{"compound": "surface reaction RuO3_ads → RuO2_ads + O_ads on Ru(0001) with 7.9 × 10¹⁴ cm⁻² of preadsorbed CO", "system": "supercell area of 1.02 nm²", "method": "rev-vdW-DF2", "remark": "this method puts whole depositions too far uphill", "ΔE_rxn (species adsorbed separately) [eV]": -0.95}
{"compound": "reaction Mo((CH3)3CN)2(N(CH3)2)2* → Mo(CH3C(CH2)(CH3)N)((CH3)3CN)(N(CH3)2)2* + H* on Mo(321)", "method": "optB88-vdW//rev-vdW-DF2", "remark": "this method puts whole depositions too far uphill", "ΔE_rxn (species adsorbed separately) [eV]": -1.07}